First-principles data

Task: estimate the DFT-r2SCAN result for GaAgSc2 in P4/mmm.
Answer: resistivity times mean free path, ρλ (along c) 12.45 10⁻¹⁶ Ω m²

Q: What does DFT-r2SCAN give for MgGeN2 in R-3m?
A: The highest zone-centre vibration of the computed cell is 699.8 cm⁻¹.

Task: estimate the DFT (LDA) result for Sn4Te5Se3 in P3m1.
Answer: density of states within about 0.4 eV of the Fermi level 0.496 states/eV per atom

Task: estimate the DFT-HSE06 result for Ti2Ge in I4/mcm.
Answer: volume 16.0 Å³/atom

Q: What does DFT-HSE06 give for TaRuCu2 in I4/mmm?
A: The density of states within about 0.2 eV of the Fermi level is 0.331 states/eV per atom and the mean Fermi velocity is 4.975 10⁵ m/s.

Q: What does GFN1-xTB (tight binding) give for Cu2AgI4 in I-4?
A: The bulk modulus is 17 GPa.

Q: What does vdW-DF2 give for AlMo3Nb3Ta in R3?
A: The calculated band gap is 0.00 eV.

Task: estimate the DFT-PBEsol result for Ag3Ge in Pm-3m.
Answer: density of states within about 0.2 eV of the Fermi level 0.330 states/eV per atom, mean Fermi velocity 10.14 10⁵ m/s, Drude plasma energy (mean over directions) 7.596 eV and resistivity times mean free path, ρλ (mean over directions) 9.329 10⁻¹⁶ Ω m²

Task: estimate the PET-MAD-S 1.6 (machine-learned potential) result for AuSrAs in P-6m2 (remark: without LO-TO splitting).
Answer: highest zone-center phonon frequency 150 cm-1

Task: estimate the DFT-PBEsol result for InAlY2O6 in P21/c.
Answer: formation energy -2.99 eV/atom

Task: estimate the LC-ωPBE result for TlYSSe in P-6m2.
Answer: bulk modulus 48 GPa

Task: estimate the DFT-r2SCAN result for Hf6Sc2In in Immm.
Answer: calculated band gap 0.00 eV

Task: estimate the DFT-PBEsol result for ScCu3 in P63/mmc (on the lattice of ScRh3).
Answer: density of states within about 0.2 eV of the Fermi level 0.587 states/eV per atom

Task: estimate the OFR2 result for Sr2Ca2Mg2P2BiSb in Cm.
Answer: formation energy -1.04 eV/atom

Task: estimate the DFT-PBEsol result for Cu5Co4 in I4/mmm.
Answer: density 9.365 g/cm³, mean distance to the nearest neighbour 2.468 Å, lattice constant a 7.435 Å, lattice constant c 3.550 Å and mean distance from the Cu site to its 12 nearest neighbours 2.491 Å

Task: estimate the r²SCAN+SOC result for Ga2Ni3Mn in P-3m1.
Answer: density of states within about 0.2 eV of the Fermi level 0.569 states/eV per atom, largest spin moment on one atom 3.787 μB and largest orbital moment on one atom, in size 0.016 μB

Task: estimate the HISS result for Ti2Rh3Au in P2/m (remark: doubtful: the cell and its end members may not have kept one structure).
Answer: energy of mixing from TiRh2 and TiAu2 in the Cmmm structure 16.15 meV/atom

Q: What does DFT-PBEsol give for Al2Zn5S8 in I-4m2?
A: The formation energy is -0.90 eV/atom.

Task: estimate the HSE06+D3(BJ) result for CaSb2S4 in R-3m.
Answer: volume 22.9 Å³/atom

Task: estimate the DFT-HSE06 result for CdMn4Nb in F-43m (using the NbMn4In cell parameters).
Answer: density of states within about 0.2 eV of the Fermi level 0.382 states/eV per atom, spin polarisation near the Fermi level 34.04 % and largest spin moment on one atom 4.078 μB

Task: estimate the HSEsol result for Ga4InP5 in R3m.
Answer: mean electron effective mass 0.32 m_e

Measurements on Se (hexagonal tellurium structure) find a band gap of 1.8 eV (298 K).
Q: What does DD-r²SCANH give for Se in Cmcm?
A: The calculated band gap is 1.40 eV.

Task: estimate the DFT-PBEsol result for Li2AlGaI8 in C2 (remark: doubtful: it relaxed to a cell whose proportions differ from the given one's by over 8%).
Answer: mean electronic relative permittivity 3.798 and long-wavelength refractive index (mean over directions) 1.949

Q: What does DD-RSH-CAM+SOC give for WCs2O2S2 in C2/c (-0.75% isotropic strain within the (001) plane)?
A: The calculated band gap is 5.04 eV.